Compound & Space group & Case & Functional & Result \\
\hline
rock-salt lanthanum bismuthide & - & - & LDA & D(E) averaged from about 0.2 eV below to about 0.2 eV above E$_F$ 0.149 states/eV per atom \\
Mn-Fe-Co-Ni compound MnFeCo$_3$Ni$_3$ & #99 & ε$_{biax}$ = +2.25% in the (001) plane & PBEsol & D(E) averaged from about 0.2 eV below to about 0.2 eV above E$_F$ 1.166 states/eV per atom; spin polarisation near the Fermi level -3.90 %; max. atomic spin moment m$_s$ 2.658 Bohr magnetons; strain-induced change in total energy 7.722 meV/atom; mean in-plane normal stress in the tension-positive convention 5.142 GPa \\
scandium nitride & #225 & - & PBE & D(E) averaged from about 0.2 eV below to about 0.2 eV above E$_F$ 0.021 states/eV per atom; Hill shear modulus 154.8 GPa; Young's modulus E in the Hill approximation 368.9 GPa; c$_{11}$ 383.2 GPa; c$_{12}$ 107.4 GPa; c$_{44}$ 167.2 GPa \\
MgAg3 & Pm-3m & on the lattice of MgPd3 & r2SCAN & D(E) averaged from about 0.2 eV below to about 0.2 eV above E$_F$ 0.253 states/eV per atom; mean magnitude of the group velocity on the Fermi surface 13.39 10⁵ m/s \\
tantalum lead selenide (TaPbSe$_2$) & #187 & - & r2SCAN & D(E) averaged from about 0.2 eV below to about 0.2 eV above E$_F$ 0.416 states/eV per atom; mean magnitude of the group velocity on the Fermi surface 5.310 10⁵ m/s \\
Pd4GeSi3 & Pm & - & r2SCAN+rVV10 & D(E) averaged from about 0.2 eV below to about 0.2 eV above E$_F$ 0.264 states/eV per atom \\
Mo4FeNiB4 & C2/m & - & PBE & D(E) averaged from about 0.2 eV below to about 0.2 eV above E$_F$ 0.456 states/eV per atom \\
CGeSi4 & Imm2 & +3% uniaxial strain along [100] & WC & D(E) averaged from about 0.2 eV below to about 0.2 eV above E$_F$ 0.103 states/eV per atom \\
HfTi$_3$Si$_2$Ge$_2$ & #6 & - & r2SCAN & D(E) averaged from about 0.2 eV below to about 0.2 eV above E$_F$ 0.258 states/eV per atom \\
Ta-W compound TaW$_6$ & #69 & ε$_{biax}$ = +2% in the (010) plane, all other strains zero & PBE & D(E) averaged from about 0.2 eV below to about 0.2 eV above E$_F$ 0.401 states/eV per atom; strain-induced change in total energy 24.07 meV/atom; mean in-plane normal stress in the tension-positive convention 11.97 GPa \\
Sn$_2$CGe & #115 & - & PBE & D(E) averaged from about 0.2 eV below to about 0.2 eV above E$_F$ 0.153 states/eV per atom; mean magnitude of the group velocity on the Fermi surface 3.628 10⁵ m/s; Hill shear modulus 37.94 GPa; Young's modulus E in the Hill approximation 95.39 GPa; c$_{11}$ 112.2 GPa; c$_{12}$ 39.58 GPa \\
cubic Laves phase HfZn$_2$ & - & - & PBEsol & D(E) averaged from about 0.2 eV below to about 0.2 eV above E$_F$ 1.124 states/eV per atom \\
GaAlNBi & Pmm2 & - & r2SCAN & D(E) averaged from about 0.2 eV below to about 0.2 eV above E$_F$ 0.325 states/eV per atom \\
SnAs & Fm-3m & on the lattice of SnSb & PBEsol & D(E) averaged from about 0.2 eV below to about 0.2 eV above E$_F$ 0.435 states/eV per atom; mean magnitude of the group velocity on the Fermi surface 11.99 10⁵ m/s; Hill shear modulus 23.82 GPa; Young's modulus E in the Hill approximation 54.95 GPa; c$_{11}$ 59.71 GPa; c$_{12}$ 9.78 GPa \\
vanadium molybdenum nitride (VMo$_3$N$_4$) & #164 & ε$_{biax}$ = +1% in the (0001) plane & PBEsol & D(E) averaged from about 0.2 eV below to about 0.2 eV above E$_F$ 0.427 states/eV per atom; strain-induced change in total energy 3.954 meV/atom; mean in-plane normal stress in the tension-positive convention 6.853 GPa \\
hafnium phosphide (Hf$_2$P) & #189 & ε$_{biax}$ = +1.5% in the (0001) plane & MS2 & D(E) averaged from about 0.2 eV below to about 0.2 eV above E$_F$ 0.790 states/eV per atom \\